Computed values

Formula	Symmetry	System	Method	Result
LaSc$_2$MgAu$_4$	R-3m	-	DFT (r2SCAN)	nearest neighbours (Mg–Au) 2.72 Å; nearest neighbours (Sc–Au) 2.83 Å; nearest neighbours (La–Au) 3.22 Å
CsRbH2	P4/mmm	-	r2SCAN+rVV10	volume 29 Å³/atom
SrPdCd2	Cmcm	-	DFT (r2SCAN)	resistivity times mean free path along worst axis 26.0 ×10⁻¹⁶ Ω m²
K$_2$MnBr$_4$	P2$_1$/m	-	hybrid DFT (HSE06)	calculated band gap 4.9 eV
Eu$_5$Ge$_3$	I4/mcm	-	DFT (r2SCAN)	nearest neighbours (Ge–Ge) 2.57 Å; nearest neighbours (Eu–Ge) 3.17 Å
Ba$_3$Bi$_2$MgO$_9$	P-3m1	-	DFT (r2SCAN)	electrons per atom (filled shells, O 2p) 5.2; band centre from the Fermi level (filled shells, O 2p) -1.60 eV
Sr$_2$Pt$_2$Zn	C2/c	-	DFT (r2SCAN)	nearest neighbours (Pt–Zn) 2.61 Å; nearest neighbours (Sr–Pt) 3.14 Å
SrMg2Ag4Zn	R-3m	-	DFT (r2SCAN)	reflectance (450 nm) 72 %; reflectance (550 nm) 64 %; reflectance (633 nm) 79 %; reflectance (650 nm) 80 %
Sc6SiP2Te3	C2/m	-	DFT (r2SCAN)	permittivity at 633 nm (ε1) 6.4; permittivity at 633 nm (ε2) 12
Sc3Sn7	Cmmm	-	DFT (r2SCAN)	electrons per atom (filled shells, Sc 3d) 1.9; band centre from the Fermi level (filled shells, Sc 3d) -1.91 eV; electrons per atom (filled shells, Sn 5s) 1.5; band centre from the Fermi level (filled shells, Sn 5s) -7.27 eV; electrons per atom (filled shells, Sn 5p) 2.7; band centre from the Fermi level (filled shells, Sn 5p) -3.31 eV
Y$_5$PtAu$_2$	Pbam	-	DFT (r2SCAN)	interband ε2 (0.5 eV) 67; interband ε2 (0.75 eV) 50; interband ε2 (1 eV) 34; interband ε2 (1.25 eV) 22; interband ε2 (1.5 eV) 19; interband ε2 (2 eV) 15
TaFeIrAl	F-43m	iridium-193 Mössbauer spectra	DFT (r2SCAN)	isomer shift against Ir metal (Ir) 1.23 mm/s